First-principles data

When a surface Y atom (bonded to 5 O, and to F of the adsorbate; 1.5 Å below the adsorbate-free surface's top heavy atom) beside reacted hexafluoroacetylacetone (enol) (split into C5HF6O2 (on Y) and H (on O)) on fluorinated bixbyite Y2O3(111), with 3.1 bridging F per nm² (coverage 0.52 per nm²) is calculated with r2SCAN ΔSCF on r2SCAN+rVV10 geometries (remark: its lab check passed, but had no case like this; its calibration, in a metal, may not carry over; other products may be lower; less sure for a transition metal in a compound), the BE(Y 3d5/2) relative to E_vac of the surface prior to adsorption (single-line experimental calibration) is 161.34 eV.